Calculated properties

amorphous 2:3:1 indium-gallium-zinc oxide, Ga atom (bonded to 5 O; 3.90 Å from the defect) at an O vacancy (charge +2; the missing O was bonded to 1 In and 2 Ga; nearest metals In at 2.2 Å, Ga at 2.2 Å, Ga at 2.3 Å, In at 3.4 Å and Zn at 3.4 Å); HSE06 on r²SCAN geometries (remark: such values missed their lab check; a learned potential made the glass); nuclear quadrupole coupling constant C_Q of ⁷¹Ga: 20.3 MHz
TiF⁻ + NH3⁺ ion-pair channel of gas-phase TiF(NH3) under electron impact; ωB97M-V//ωB97X-D3(BJ) (remark: not checked against measurements; a ground state's spin is unsure); thermochemical threshold at 0 K: 10.02 eV
gas-phase CrO(OH) fragmenting into Cr(OH) and atomic oxygen; ωB97M-V//ωB97X-D3(BJ) (remark: not checked against measurements; unsure, as CCSD(T) disagrees); bond cleavage energy at 0 K: 5.09 eV
zinc-blende Ge0.5Si0.5, Mn_Ge defect; HSE06 hybrid DFT (remark: less sure for a partly filled d or f shell; this method missed its lab check); E(−1/0) - E_VBM: 0.46 eV; E_CBM - E(−1/0): 0.64 eV
MoOCl4 bound to hydroxylated α-Al2O3(0001), areal density of bridging OH 15.3/nm², coverage 0.73 × 10¹⁴ cm⁻², molecular state; RPBE-D3//r²SCAN+rVV10 (remark: not checked against measurements; a bond of the surface opens); adsorption energy E_ads (negative = exothermic): -0.87 eV
the gas-phase dissociative ionization e⁻ + HfCl3(Me-amd) → HfCl2(Me-amd) + Cl⁺ + 2 e⁻, Me-amd: N,N'-dimethylacetamidinato; B2GP-PLYP-D3(BJ)//ωB97X-D3(BJ) (remark: not checked against measurements); thermochemical threshold at 0 K: 18.17 eV
YNi4Si (Cmmm), with the a axis shorter than b; PBEsol + Boltzmann transport (remark: the same calculation in r2SCAN missed its lab check); ρ_a(373 K), phonon-limited: 24.0 μΩ-cm; ρ_ph along the b axis at 373 K: 15.2 μΩ-cm; ρ_ph along the c axis at 373 K: 19.0 μΩ-cm; directionally averaged electron-phonon resistivity at 373 K: 18.7 μΩ-cm
gas-phase dissociative ionization e⁻ + CoCp(CO)(NH3) → CoCp(CO) + NH3⁺ + 2 e⁻; ωB97M-V//ωB97X-D3(BJ) (remark: not checked against measurements; a ground state's spin is unsure); thermochemical threshold at 0 K: 10.65 eV
InGaZnO4 quenched into the amorphous state at 3 K ps⁻¹, Zn atom (bonded to 4 O; 3.80 Å from the defect) at an O vacancy (charge +2; the missing O was bonded to 2 In, 1 Ga and 1 Zn; nearest metals In at 2.4 Å, In at 2.5 Å, Zn at 2.5 Å, Ga at 2.9 Å and Ga at 3.4 Å); r2SCAN meta-GGA (remark: not checked against measurements; a learned potential made the glass; without the cell's charged background, about 0.2 eV higher per unit of positive charge; with the core hole its sign may differ); Zn 1s binding energy shift without final-state effects, relative to the Zn average in the defect-free film: -0.15 eV; initial-state ΔBE(Zn 1s) vs. the same atom without the defect: -0.01 eV
a-GaZnO (Ga:Zn = 1:1), Zn atom (bonded to 4 O; to 5 O without the defect; 2.61 Å from the defect) at interstitial H (charge +1; as a hydroxyl; nearest metals Ga at 2.4 Å, Ga at 2.6 Å, Zn at 2.6 Å, Zn at 2.6 Å and Zn at 2.6 Å); r2SCAN meta-GGA (remark: not checked against measurements; a learned potential made the glass; includes a lasting rearrangement of the glass; without the cell's charged background, about 0.2 eV higher per unit of positive charge; with the core hole its sign may differ); Zn 1s binding energy shift without final-state effects, relative to the Zn average in the defect-free film: 0.29 eV; initial-state ΔBE(Zn 1s) vs. the same atom without the defect: 0.25 eV
solution-phase equilibrium [Sr(H2O)9]²⁺ ⇌ [Sr(OH)(H2O)7]⁺ + H⁺ + H2O (solvent: water); r²SCAN-D4/SMD//B3LYP-D4 with no outer waters and a literature proton hydration energy (remark: the same calculation in ωB97M-V/SMD missed its lab check; the method's mean absolute error on like measurements is 4.0 log units); pK_a at 25 °C: 15.0
germanium-doped tetragonal-phase Hf0.5Zr0.5O2 (P42/nmc), doping level 6.25% of cation sites, polar-phase (111) in-plane lattice, ε_∥ = 0%, this phase in its lowest-energy epitaxial orientation, single quasirandom Hf15Zr15Ge2O64 supercell; DFT (PBEsol) (remark: the same calculation in r2SCAN+rVV10 missed its lab check); energy relative to the polar o-phase (Pca2_1) film: 7.6 meV per formula unit
clean Mo(110) surface, surface Mo atom (bonded to H and 10 Mo; level with the adsorbate-free surface's top heavy atom; one of 2 alike) beside reacted MeSH (split into CH3S (on Mo) and H (on Mo)), areal coverage of 0.89 per square nanometer; r²SCAN+rVV10 (remark: other products may be lower); bond distance R(Mo–H): 2.05 Å; shortest Mo–Mo bond length: 2.67 Å; longest Mo-Mo bond distance: 3.15 Å
COH on the Ni/Si-terminated NiSi(010) surface (b < a < c setting); rev-vdW-DF2; shortest C-Si distance (adsorbate C, surface Si): 1.88 Å; shortest C-Ni distance (adsorbate C, surface Ni): 2.24 Å; internal C-O bond length of the adsorbate: 1.37 Å; internal O-H bond length of the adsorbate: 0.98 Å
H2S adsorbed on bare CoSi2(111), ending in a Si-Co-Si trilayer, coverage 0.91 per nm², intact; rev-vdW-DF2 (remark: at best metastable, as a reacted form is lower in r2SCAN+rVV10); shortest adsorbate–surface S–Co distance: 2.25 Å
hexagonal LaSnZn (P63/mmc), cell and coordinates from the r²SCAN meta-GGA; r²SCAN + Boltzmann transport with a constant mean free path (remark: this method missed its lab check; the mean Hall coefficient's sign depends on the scattering that is assumed); ordinary R_H at 295 K (H ∥ a, low-field limit, negative if electron-like): -34.3 ×10⁻¹⁰ m³/C; ordinary weak-field Hall coefficient at 295 K with the field along the c axis (negative for electron-like carriers): -13.0 ×10⁻¹⁰ m³/C; 295 K ordinary Hall coeff. (low field, avg. over directions, − for electrons, + for holes): -27.2 ×10⁻¹⁰ m³/C
Sr-doped polar orthorhombic ZrO2 (Pca2₁) with Sr on 3.12% of cation sites and charge-compensating vacancies on 1.56% of O sites, polar-phase (111) in-plane lattice, ε_∥ = -1%, this phase in its lowest-energy epitaxial orientation, single quasirandom Zr31SrO63 supercell; DFT (PBEsol) (remark: not checked against measurements); smallest pseudocubic lattice constant: 5.038 Å; second-longest pseudocubic lattice parameter: 5.078 Å; largest of the three pseudocubic cell lengths: 5.244 Å
dissociative electron attachment to gas-phase SiH3(OAc) forming OAc⁻ and SiH3; PBE0-D3(BJ)//ωB97X-D3(BJ) (remark: not checked against measurements); thermochemical threshold at 0 K: 1.54 eV
clean Ru(0001) surface, reaction Hf(NMe2)4 → Hf(NMe2)3* + NMe2* (Hf(NMe2)4 = tetrakis(dimethylamido)hafnium), 1.01 nm² supercell, gas pressure 10 Pa; transition-state theory on rev-vdW-DF2//r²SCAN+rVV10 (remark: this method missed its lab check on sticking probabilities; crowded by its periodic images; the product can fall back, so it assumes a further step that takes 1 s; with estimated vibrations); log10(r_net / s⁻¹) per site at 150 °C, competing reactions neglected: 1.1; log10(r_net / s⁻¹) per site at 250 °C, competing reactions neglected: 0.8; log10(r_net / s⁻¹) per site at 350 °C, competing reactions neglected: 0.7; log10(r_net / s⁻¹) per site at 450 °C, competing reactions neglected: 0.6
*SiHN(CH3)2 → *SiN(CH3)2 + *H on TaSi2(10-12) (Si-terminated); r²SCAN+rVV10//rev-vdW-DF2 (remark: not checked against measurements); ΔE_r (each adsorbed species calculated separately): -0.15 eV
gaseous SbClBr, name: bromochloroantimony; r²SCAN-D4//ωB97X-D3(BJ) (remark: not checked against measurements); ionisation energy (vertical): 8.24 eV; IE_ad: 8.21 eV; vertical electron affinity EA_v: 1.55 eV
W(CO)/W(110); r²SCAN+rVV10//rev-vdW-DF2 (remark: the same calculation in rev-vdW-DF2 missed its lab check); formation energy relative to W(s), CH4(g), H2O(g) and H2(g): 2.10 eV
short-circuited TiN(111)/wz-Al0.67Sc0.33N(0001)/TiN(111) heterostructure with each electrode terminated by its Ti plane, 8 cation planes thick, ordered alloy with zigzag chains of the rarer cation, at +1% biaxial strain, rock-salt TiN strained to fit the film, abrupt single-domain model, planes counted from the interface that the polarization points away from; r²SCAN+rVV10 (remark: not checked against measurements); PDOS of cation plane 1 at the Fermi level: 0.056 per eV per cation; PDOS of cation plane 2 at the Fermi level: 0.0077 per eV per cation; PDOS of cation plane 3 at the Fermi level: 0.00075 per eV per cation; PDOS of cation plane 4 at the Fermi level: 0.00010 per eV per cation; PDOS of cation plane 5 at the Fermi level: 0.00024 per eV per cation; PDOS of cation plane 6 at the Fermi level: 0.00097 per eV per cation
2D In2S3 monolayer of the α-In2Se3 structure type, at +1% biaxial strain, in a form with sixfold metals and the middle anion centred (AbCaB), on the polar form's lattice; DFT-LDA (remark: not checked against measurements); relative energy with respect to the polar structure: 26.96 meV per 5-atom cell